Simulation summary

Compound  Space group  System  Theory  Result
H4SnP2F2  C2/m  -2% biaxial strain in the (001) plane  r2SCAN+D3(BJ)  maximum distance from H to its first-shell neighbors 1.412 angstrom; strain along the (001) plane normal 2.360 %
monoclinic H4 Sn1  C2/c  at 1 GPa  HSE06+D3  maximum distance from H to its first-shell neighbors 1.703 angstrom
triclinic Au2 H1 P1 S4  P1  +2% biaxial strain in the (001) plane  r2SCAN  maximum distance from H to its first-shell neighbors 1.352 angstrom; strain along the (001) plane normal -0.995 %